| Compound | Space group | System | Theory | Single-axis r.m.s. atomic displacement √⟨u²⟩ of Zn at T = 298 K (r2SCAN meta-GGA) [Å] |
|---|---|---|---|---|
| La2Ni2Zn | Immm | - | r2SCAN+rVV10, harmonic | 0.104 |
| Sc2ZnN | Cmcm | element: Zn | r2SCAN, harmonic | 0.099 |
| NdZnSbO | No. 129 | element: Zn | r2SCAN, harmonic | 0.126 |